Simulation summary

Co2MoSi3 [R3m] was studied in vdW-DF3-opt2 (remark: doubtful: the gap is so narrow that the bands may be inverted), where its hole conductivity effective mass (directional harmonic mean) equals 0.924 m₀.
Sc<sub>2</sub>Te<sub>3</sub> [R-3, #148] was studied in r2SCAN+SOC (remark: doubtful: the gap is so narrow that the bands may be inverted), where its hole conductivity effective mass (directional harmonic mean) equals 0.168 m₀.
Within GGA-PBEsol, AgLi<sub>2</sub>PSe<sub>4</sub> [I-42m, #121] is found to have a hole conductivity effective mass (directional harmonic mean) of 0.965 m₀, a Hill shear modulus of 9.51 GPa, an E<sub>VRH</sub> of 26.25 GPa, an elastic stiffness constant C<sub>11</sub> of 50.84 GPa, an elastic stiffness constant C<sub>12</sub> of 37.32 GPa and an elastic stiffness constant C<sub>13</sub> of 30.59 GPa.
Within r²SCAN, Mg<sub>5</sub>S<sub>5</sub>SeSr [P1, #1] is found to have a hole conductivity effective mass (directional harmonic mean) of 0.597 m₀ and a mixing energy relative to SrMg<sub>5</sub>Se<sub>6</sub> and SrMg<sub>5</sub>S<sub>6</sub> in the C2/m structure of 6.699 meV per atom.
Within GGA-PBEsol, Lu<sub>4</sub>O<sub>2</sub>S<sub>2</sub>Te<sub>3</sub> [C2, #5] is found to have a hole conductivity effective mass (directional harmonic mean) of 0.235 m₀.
Within BEEF-vdW, ordered Cd<sub>0.2</sub>Hg<sub>0.2</sub>Zn<sub>0.6</sub>Te [R3m, #160] is found to have a hole conductivity effective mass (directional harmonic mean) of 0.124 m₀.
Cd<sub>2</sub>NbO<sub>7</sub>Ta [Cm, #8] was studied in mBJ (remark: doubtful), where its hole conductivity effective mass (directional harmonic mean) equals 2.250 m₀.
ordered SrSe<sub>0.25</sub>Te<sub>0.75</sub> [Cmmm, #65] was studied in r²SCAN, where its hole conductivity effective mass (directional harmonic mean) equals 0.406 m₀, its Hill shear modulus equals 23.93 GPa, its E<sub>VRH</sub> equals 59.04 GPa, its ν<sub>VRH</sub> equals 0.234, its longitudinal sound velocity v<sub>l</sub> (polycrystalline) equals 3.837 km/s and its v<sub>t</sub> (polycrystal) equals 2.262 km/s.
Within r²SCAN, SrCu2SiS4 [I-42m] is found to have a hole conductivity effective mass (directional harmonic mean) of 0.749 m₀.
Pb₃SSeTe [C2/m] was studied in r2SCAN+rVV10, where its hole conductivity effective mass (directional harmonic mean) equals 0.152 m₀.
ordered ZnTe<sub>0.75</sub>Se<sub>0.25</sub> [I4mm, #107] was studied in r2SCAN+rVV10, where its hole conductivity effective mass (directional harmonic mean) equals 0.325 m₀, its Hill shear modulus equals 14.94 GPa, its E<sub>VRH</sub> equals 36.71 GPa, its mixing energy relative to ZnTe and ZnSe in the P4/nmm structure equals 6.033 meV per atom and its ν<sub>VRH</sub> equals 0.228.
Within r²SCAN, Na<sub>2</sub>O<sub>4</sub>PTl [I-42m, #121] (remark: doubtful) is found to have a hole conductivity effective mass (directional harmonic mean) of 0.876 m₀.
Within GGA-PBEsol, Al<sub>4</sub>InN<sub>6</sub>Sc [Cm, #8] is found to have a hole conductivity effective mass (directional harmonic mean) of 1.135 m₀ and a mixing energy relative to ScAl<sub>2</sub>N<sub>3</sub> and InAl<sub>2</sub>N<sub>3</sub> in the Cm structure of 1.382 meV per atom.
ordered InP<sub>0.8</sub>Sb<sub>0.2</sub> [Cm, #8] was studied in r2SCAN+D3(BJ)-ATM (remark: doubtful), where its hole conductivity effective mass (directional harmonic mean) equals 0.129 m₀.
ordered Cd<sub>0.5</sub>Zn<sub>0.5</sub>Te [Cm, #8] was studied in r²SCAN, where its hole conductivity effective mass (directional harmonic mean) equals 0.285 m₀.
BeS [P-3m1] was studied in rev-vdW-DF2, where its hole conductivity effective mass (directional harmonic mean) equals 0.792 m₀, its Hill shear modulus equals 23.60 GPa, its E<sub>VRH</sub> equals 59.79 GPa, its elastic stiffness constant C<sub>11</sub> equals 164.6 GPa, its elastic stiffness constant C<sub>12</sub> equals 46.81 GPa and its elastic stiffness constant C<sub>13</sub> equals 6.61 GPa.
Within HSE, Ca<sub>2</sub>InLaSSe<sub>3</sub> [Pm, #6] is found to have a hole conductivity effective mass (directional harmonic mean) of 0.466 m₀ and a mixing energy relative to Ca<sub>2</sub>LaInSe<sub>4</sub> and Ca<sub>2</sub>LaInS<sub>4</sub> in the P2/m structure of 2.196 meV per atom.
ordered Cd<sub>0.5</sub>Zn<sub>0.5</sub>Si<sub>0.5</sub>Ge<sub>0.5</sub>As<sub>2</sub> [I-4, #82] was studied in GGA-PBEsol, where its hole conductivity effective mass (directional harmonic mean) equals 0.086 m₀, its Hill shear modulus equals 35.36 GPa, its E<sub>VRH</sub> equals 90.25 GPa, its elastic stiffness constant C<sub>11</sub> equals 101.0 GPa, its elastic stiffness constant C<sub>12</sub> equals 50.10 GPa and its elastic stiffness constant C<sub>13</sub> equals 51.99 GPa.
HfS<sub>2</sub>Se<sub>4</sub>Zr<sub>2</sub> [Cm, #8] was studied in r2SCAN+D3(BJ), where its hole conductivity effective mass (directional harmonic mean) equals 0.309 m₀.
Hf2S3Se [P21/m] was studied in LDA, where its hole conductivity effective mass (directional harmonic mean) equals 0.291 m₀.
Within r²SCAN, Ga<sub>4</sub>Mn<sub>3</sub>O<sub>12</sub>Y [Im-3, #204] (remark: not the ground state) is found to have a hole conductivity effective mass (directional harmonic mean) of 3.716 m₀, a Hill shear modulus of 109.3 GPa, an E<sub>VRH</sub> of 281.4 GPa, an elastic stiffness constant C<sub>11</sub> of 356.0 GPa, an elastic stiffness constant C<sub>12</sub> of 153.2 GPa and an elastic stiffness constant C<sub>44</sub> of 114.9 GPa.
P<sub>2</sub>SnZn [Fdd2, #43] was studied in r²SCAN, where its hole conductivity effective mass (directional harmonic mean) equals 0.185 m₀.
Within rSCAN, ScAsO3 [R3m] is found to have a hole conductivity effective mass (directional harmonic mean) of 1.848 m₀.
ordered Sn<sub>0.5</sub>Si<sub>1.5</sub>S<sub>3</sub> [R3, #146] was studied in LDA, where its hole conductivity effective mass (directional harmonic mean) equals 0.655 m₀.